Q: What does HSE06 on r²SCAN geometries give for a Zn atom (neighbours O at 1.84, 1.88 and 2.01 Å; nearest metal Ga at 3.13 Å; 2.01 Å from the defect) at an O vacancy (charge +1; the missing O was bonded to 1 In, 1 Ga and 1 Zn; nearest metals In at 2.0 Å, Zn at 2.0 Å, Ga at 2.6 Å, Ga at 3.2 Å and In at 3.8 Å) in amorphous InGaZnO4 (cooled at 3 K/ps) (remark: a learned potential made the glass; it may ionize in a larger cell; this form is never the stable one in HSE06)?
A: The s-orbital spin population in the atom's PAW sphere is 0.009 electrons, the p spin population ρ_p inside the atom's PAW sphere is 0.011 electrons and the atomic d spin population ρ_d within the PAW radius is 0.005 electrons.